First-principles data

gaseous Fe(OH)(Me-amd)⁺, sextet, cation of: (N,N'-dimethylacetamidinato)(hydroxo)iron / ωB97X-D3(BJ) / d(Fe–O): 1.743 angstrom / shortest Fe–N bond length (central atom to ligand): 1.986 angstrom / longest Fe–N distance from the central atom to a ligand: 1.994 angstrom / N–Fe–N angle: 67 deg / minimum bond angle θ(N–Fe–O): 138 deg / maximum N-Fe-O angle: 155 deg
gaseous FeOCl2, name: dichlorooxoiron / ωB97X-D3(BJ) / d(Fe–O): 1.575 angstrom / distance from central Fe to ligand Cl: 2.111 angstrom / Cl–Fe–Cl angle: 141 deg / angle subtended at Fe by Cl and O: 109 deg